Crystal	Space group	System	Theory	Remark	Result
La3Cr2N6	I4/mmm	(001) surface, ending in N over La	r2SCAN meta-GGA	-	surface relaxation Δz of the outer N atoms (relative to the slab center, outward positive) -0.02 Å
BaY2NiO5(1 0 0) surface	No. 71	BaY2NiO5 termination above BaY2NiO5	r2SCAN+U	-	surface relaxation Δz of the outer Y atoms (relative to the slab center, outward positive) -0.17 Å; surface relaxation Δz of the outer Ni atoms (relative to the slab center, outward positive) 0.01 Å; surface relaxation Δz of the outer Ba atoms (relative to the slab center, outward positive) -0.32 Å
FeSbO4	Cmmm	(010) surface, ending in O over FeSbO2	r2SCAN+U	-	surface relaxation Δz of the outer O atoms (relative to the slab center, outward positive) 0.04 Å
Ba3GeO5	P4/ncc	(100) surface, ending in Ba over O	r2SCAN meta-GGA	-	surface relaxation Δz of the outer Ba atoms (relative to the slab center, outward positive) 0.01 Å
TaTe2(0 0 1) surface	No. 12	2 Te termination above Ta	r2SCAN+rVV10	-	surface relaxation Δz of the outer Te atoms (relative to the slab center, outward positive) 0.01 Å
Ca3Cu2O4Br2(0 0 1) surface	No. 139	Br termination above Ca	r2SCAN+rVV10	-	surface relaxation Δz of the outer Br atoms (relative to the slab center, outward positive) 0.02 Å
SrCaCuGeSi2	Fmmm	(111) surface, ending in GeSi over SrCa	r2SCAN meta-GGA	-	surface relaxation Δz of the outer Si atoms (relative to the slab center, outward positive) -0.13 Å; surface relaxation Δz of the outer Ge atoms (relative to the slab center, outward positive) -0.16 Å
Ti3O(11-23) surface	No. 149	3 Ti termination above 2 O	r2SCAN meta-GGA	-	surface relaxation Δz of the outer Ti atoms (relative to the slab center, outward positive) -0.09 Å
AlSbO4	I41md	(100) surface, ending in O over AlSbO2	r2SCAN meta-GGA	-	surface relaxation Δz of the outer O atoms (relative to the slab center, outward positive) 0.04 Å
ErCu2Si2	I4/mmm	(001) surface, ending in half a plane of Er over Si	r2SCAN meta-GGA	-	surface relaxation Δz of the outer Er atoms (relative to the slab center, outward positive) -0.38 Å
TlSn2Br5(0 0 1) surface	No. 140	a half layer of Sn2Br termination above 2 Br	r2SCAN+rVV10	-	surface relaxation Δz of the outer Br atoms (relative to the slab center, outward positive) 0.32 Å
NiPt2Ag(10-11) surface	No. 166	a half layer of Ni termination above Pt	r2SCAN meta-GGA	-	surface relaxation Δz of the outer Ni atoms (relative to the slab center, outward positive) -0.61 Å
tetragonal KHF2(1 0 0) surface	-	a half layer of KH termination above F	r2SCAN meta-GGA	-	surface relaxation Δz of the outer K atoms (relative to the slab center, outward positive) -0.19 Å; surface relaxation Δz of the outer H atoms (relative to the slab center, outward positive) -0.38 Å
fcc La(1 0 0) surface	No. 225	La termination above La	r2SCAN meta-GGA	-	surface relaxation Δz of the outer La atoms (relative to the slab center, outward positive) -0.28 Å
Ba6Y2W3O18(01-12) surface	No. 166	Y termination above BaO	r2SCAN meta-GGA	-	surface relaxation Δz of the outer Y atoms (relative to the slab center, outward positive) -0.13 Å
Nb2CS MAX phase(10-10) surface	No. 194	S (out of Nb2S) termination above 2 Nb (out of Nb2S) and 2 C	r2SCAN meta-GGA	-	surface relaxation Δz of the outer S atoms (relative to the slab center, outward positive) -0.03 Å
ErMn2	P63/mmc	(10-10) surface, ending in Er2Mn over Mn	r2SCAN meta-GGA	-	surface relaxation Δz of the outer Mn atoms (relative to the slab center, outward positive) -0.07 Å; surface relaxation Δz of the outer Er atoms (relative to the slab center, outward positive) -0.01 Å
C2H2AgClN2S2(0 1 0) surface	No. 19	H termination above S, N and C	r2SCAN+rVV10	-	surface relaxation Δz of the outer H atoms (relative to the slab center, outward positive) 0.12 Å
AsTe(1 0 0) surface	No. 225	AsTe termination above AsTe	r2SCAN+rVV10	-	surface relaxation Δz of the outer Te atoms (relative to the slab center, outward positive) -0.06 Å; surface relaxation Δz of the outer As atoms (relative to the slab center, outward positive) -0.13 Å
SrMg4Au(1 0 1) surface	No. 51	a half layer of Mg termination above Sr	r2SCAN meta-GGA	-	surface relaxation Δz of the outer Mg atoms (relative to the slab center, outward positive) -0.12 Å
Sn6SiO8(1 1 0) surface	No. 216	2 Sn termination above O	r2SCAN meta-GGA	-	surface relaxation Δz of the outer Sn atoms (relative to the slab center, outward positive) -0.31 Å
PbZr3O7(1 0 0) surface	No. 11	O termination above ZrO	r2SCAN meta-GGA	-	surface relaxation Δz of the outer O atoms (relative to the slab center, outward positive) 0.28 Å
Sr2BN2F(0 0 1) surface	No. 62	Sr termination above N	r2SCAN meta-GGA	-	surface relaxation Δz of the outer Sr atoms (relative to the slab center, outward positive) -0.20 Å
ordered Sr0.5Ca0.5CuAs(0001) surface	No. 164	a half layer of Ca termination above CuAs	r2SCAN meta-GGA	The ionisation energy lies outside the usual range, so it may be wrong	surface relaxation Δz of the outer Ca atoms (relative to the slab center, outward positive) -0.40 Å